| Crystal | System | Method | Result |
|---|---|---|---|
| intermediate in the aqueous cleavage of the Ti-N bond of Ti(OOH)(OH)2-NHTi(OH)3 (a cluster model of titanium nitride in peroxide) by HCl | 3 further explicit waters, etchant at 1 mol/L, its parts already together, a path on which the metal first binds the new group; at this point: with the bond whole and a new group other than water on the metal | ωB97M-V/SMD//B3LYP-D4 | bond order (Wiberg) of the Ti–N linkage to the departing fragment 0.49; IAO net charge q(Ti) of the central atom 1.31 e; leaving-nitrogen IAO charge -0.93 e; Wiberg bond index of the newly formed Ti–Cl bond 0.62 |
| first transition state in the aqueous cleavage of the Ti-N bond of Ti(OH)3-NHTi(OH)3 (a cluster model of the oxidised surface of a nitride of Ti) by H2O2 (keeping its O-O bond) | 3 further explicit waters, etchant at 1 mol/L, a path on which the metal first binds the new group; at this point: Ti-O forms | ωB97M-V/SMD//B3LYP-D4 | bond order (Wiberg) of the Ti–N linkage to the departing fragment 0.53; IAO net charge q(Ti) of the central atom 1.50 e; leaving-nitrogen IAO charge -0.93 e; WBI of the forming Ti–O bond 0.06 |